an extra Co atom in amorphous Si4O5N2, charge +1, mean over cells' lowest sites by DFT-r2SCAN (remark: a learned potential made the glass) -> Bader partial charge of cobalt 0.71 e, total spin moment of the cell 2 μB
interstitial cobalt impurity in amorphous hydrogenated carbon (a-C:H, 36% H), in the 0 charge state, mean over the most stable site of each cell by DFT-r2SCAN (remark: the glass is a bond-switching model; charge or spin leaves the guest in some cells) -> Bader partial charge of cobalt 0.73 e, total spin moment of the cell 1 μB
bare TiN(100), Co atom (in C11H10Co2O5; bonded to 5 C and Co) of the adsorbed product of the step CCTBA → CO* + C11H10Co2O5* (CCTBA dissociates at its Co-C bond), coverage 0.86 per nm² by r2SCAN on r2SCAN+rVV10 geometries (remark: the product may have lower forms) -> Q_Bader of Co (ground state) 0.54 e
hexagonal Ta5N6 (#193), cobalt atom occupying a nitrogen lattice site (CoN) by DFT-r2SCAN -> partial charge on cobalt from Bader analysis -0.17 e, local magnetic moment on Co 0.59 μB, Ω_rel 2.4 Å^3, shortest cobalt-nitrogen distance 2.26 Å, shortest cobalt-tantalum distance 2.38 Å
pristine Co(0001), surface Co atom (bonded to 9 Co, and to C and Al of the adsorbate; 0.1 Å above the adsorbate-free surface's top heavy atom) beside intact adsorbed AlMe2Cl, at a coverage of 1.19/nm² by r2SCAN on r2SCAN+rVV10 geometries (remark: partly dissociated, with a bond stretched by over 18%; at best metastable, as a reacted form is lower) -> Q_Bader of Co (ground state) -0.22 e, Bader atomic charge q(Co) in the core-hole final state, hole charge counted -0.22 e, ground-state local spin moment of Co 1.50 μB, local spin moment of Co in the presence of the core hole 0.34 μB
pristine Rh(111), Co atom (bonded to H and 4 C, and to 3 Rh of the surface) of intact adsorbed CoCp2, at a coverage of 1.01/nm² by r2SCAN on r2SCAN+rVV10 geometries (remark: partly dissociated, with a bond stretched by over 18%; includes a rearrangement of the slab; may include a change of magnetic state) -> Bader atomic charge q(Co) in the core-hole final state, hole charge counted 0.34 e, local spin moment of Co in the presence of the core hole 0.00 μB, ΔN_Bader of the adsorbate (core-hole state minus ground state, overestimates charge transfer) 1.13
orthorhombic iridium monosilicide (#62), cobalt atom occupying an iridium lattice site (CoIr) by DFT-r2SCAN -> partial charge on cobalt from Bader analysis -0.04 e, local magnetic moment on Co 1.02 μB, Ω_rel -3.7 Å^3, shortest cobalt-silicon distance 2.38 Å, shortest cobalt-iridium distance 2.76 Å
Co_i in a-SiCN:H ([H] = 21 at.%), 0 charge state, average over supercells by DFT-r2SCAN (remark: the glass is a bond-switching model; the guest binds to a flaw of the glass in some cells) -> Bader charge of Co at the start of migration 0.24 e, total magnetisation at the starting point of the migration path 1 μB, minimum Co–neighbour separation at the beginning of the migration path 1.88 Å, deformation energy of the glass, initial site of the hop 0.15 eV
cubic metallic silver (#225), vacancy-mediated migration of cobalt, Ag-site substitutional–vacancy pair, vacancy also on the Ag site by DFT-r2SCAN -> Bader charge of Co in the lowest-energy configuration 0.31 e, Co magnetic moment in the lowest-energy configuration 2.01 μB, ΔV_rel (ground state) -10.0 Å^3, shortest Co–Ag interatomic distance in the most stable configuration 2.85 Å
Co_i in amorphous ZrSiO4, 0 charge state, average over supercells by DFT-r2SCAN (remark: a learned potential made the glass; charge or spin leaves the guest in some cells) -> Bader charge of Co at the start of migration 0.54 e, total magnetisation at the starting point of the migration path 1 μB, minimum Co–neighbour separation at the beginning of the migration path 1.89 Å, deformation energy of the glass, initial site of the hop 1.05 eV
hexagonal tantalum(III) nitride (#189), interstitial cobalt diffusion by DFT-r2SCAN -> Bader charge of Co in the lowest-energy configuration -0.49 e, Co magnetic moment in the lowest-energy configuration 0 μB, ΔV_rel (ground state) 12.7 Å^3, shortest Co–N interatomic distance in the most stable configuration 1.91 Å, shortest Co–Ta interatomic distance in the most stable configuration 2.12 Å
cubic trimolybdenum silicide (#223), interstitial cobalt diffusion by DFT-r2SCAN -> Bader charge on Co at the saddle point -1.06 e, transition-state cobalt magnetic moment 0 μB, relaxation volume at the saddle point 17.4 Å^3, minimum Co-Si distance at the transition state 2.01 Å, minimum Co-Mo distance at the transition state 2.09 Å